[r²SCAN] Ba₄Cu₂Sc₂O₉ in Fmmm, no. 69: hole eff. mass (c direction) = 1.4 m0, hole mass along the a-axis = 3.4 m0, hole effective mass along [010] = 7.2 m0
[r²SCAN] Ca4Ag3Au2 in P-3m1: NN Ag–Ag separation = 2.87 Å, first-neighbor distance r(Ag–Au) = 2.95 Å, first-neighbor distance r(Ca–Au) = 2.99 Å, first-neighbor distance r(Ca–Ag) = 3.07 Å
[r²SCAN] Ca2MgNi4As3 in P-4m2: magnitude of CQ(Mg) = 0.505 MHz, highest NQR transition frequency for Mg = 0.151 MHz
[r²SCAN] Ni₃B in P2₁/m, no. 11: Ni 3d electron count per atom (filled states) = 8.8, centroid of the occupied Ni 3d PDOS (EF = 0) = -2.09 eV, B 2p electron count per atom (filled states) = 2.7, centroid of the occupied B 2p PDOS (EF = 0) = -4.86 eV
[r²SCAN] SrZn₂Ga₅ in Immm, no. 71: Re εr at 633 nm wavelength = -21, ε″(633 nm) = 40
[r²SCAN] CoAlGe in Pnma: ΔEf = -0.23 eV/atom
[r²SCAN] ZrTa₃Co₂ in Fmm2, no. 42: stiffness coefficient c44 = 46.2 GPa, stiffness coefficient c55 = 51.9 GPa, stiffness coefficient c66 = 66.3 GPa
[r²SCAN] YPd₈Ga₄ in I4/mmm, no. 139: colour parameter L* = 79, a* value = 2, b* value = 1, C* (CIELAB color) = 2